DFT results

compound & case & method & remark & optical permittivity perpendicular to c & optical permittivity along c \\
\hline
wurtzite AlN alloyed with Sc at 41.7% of the cation sites & stress-free, Al$_{28}$Sc$_{20}$N$_{48}$ SQS supercell, one configuration & PBEsol & the same calculation in r2SCAN+rVV10 missed its lab check & 5.60 & 5.96 \\
wurtzite AlN co-doped with Ca (16.7% of cation sites) and Si (16.7% of cation sites) & (0001)-oriented film at -2% biaxial strain, single Al$_{32}$Ca$_{8}$Si$_{8}$N$_{48}$ special quasirandom structure & r²SCAN+rVV10 & this method missed its lab check & 4.46 & 4.63 \\
wurtzite ZnO alloyed with Mg at 33.3% of the cation sites & (0001)-oriented film at -2% biaxial strain, single Zn$_{32}$Mg$_{16}$O$_{48}$ special quasirandom structure & LDA & the same calculation in r2SCAN+rVV10 missed its lab check & 3.98 & 4.11 \\
w-GaN:Sc with Sc at 33.3% of cation sites, located in every other (0001) cation plane & supercell of Ga$_{32}$Sc$_{16}$N$_{48}$, σ$_{ij}$ = 0 for all components & HSE06 & the same calculation in r2SCAN+rVV10 missed its lab check & 5.46 & 5.43 \\
wurtzite GaN co-doped with Ca (16.7% of cation sites) and Si (16.7% of cation sites) & (0001)-oriented film at -2% biaxial strain, single Ga$_{32}$Ca$_{8}$Si$_{8}$N$_{48}$ special quasirandom structure & PBEsol & the same calculation in r2SCAN+rVV10 missed its lab check & 5.72 & 5.96 \\
wurtzite ZnO alloyed with Sr at 8.33% of the cation sites & stress-free, Zn$_{44}$Sr$_{4}$O$_{48}$ SQS supercell, one configuration & HSE06 & the same calculation in r2SCAN+rVV10 missed its lab check & 3.69 & 3.73 \\
wz-ZnO with Y and compensating vacancies on 8.33% and 4.17% of the cation lattice sites, respectively & stress-free, Zn$_{42}$Y$_{4}$O$_{48}$ SQS supercell, one configuration & PBEsol & the same calculation in r2SCAN+rVV10 missed its lab check & 4.86 & 4.93 \\
w-AlN:B with B at 8.33% of cation sites, located in every other (0001) cation plane & supercell of Al$_{44}$B$_{4}$N$_{48}$, σ$_{ij}$ = 0 for all components & HSE06 & the same calculation in r2SCAN+rVV10 missed its lab check & 4.20 & 4.37 \\
wurtzite AlN co-doped with Be (16.7% of cation sites) and Hf (16.7% of cation sites) & stress-free, Al$_{32}$Be$_{8}$Hf$_{8}$N$_{48}$ SQS supercell, one configuration & HSE06 & the same calculation in r2SCAN+rVV10 missed its lab check & 4.72 & 4.93 \\
wurtzite GaN co-doped with Zn (4.17% of cation sites) and Ti (4.17% of cation sites) & stress-free, Ga$_{44}$Zn$_{2}$Ti$_{2}$N$_{48}$ SQS supercell, one configuration & r²SCAN+rVV10 & this method missed its lab check & 5.55 & 5.76 \\
wurtzite GaN co-doped with Be (8.33% of cation sites) and Ge (8.33% of cation sites) & stress-free, Ga$_{40}$Be$_{4}$Ge$_{4}$N$_{48}$ SQS supercell, one configuration & HSE06 & the same calculation in r2SCAN+rVV10 missed its lab check & 5.07 & 5.23 \\
wurtzite AlN with Ca on 4.17% of the cation sites and Ta on 2.08% of the cation sites & stress-free, one quasi-random Al45Ca2TaN48 cell & LDA & the same calculation in r2SCAN+rVV10 missed its lab check & 4.65 & 4.90 \\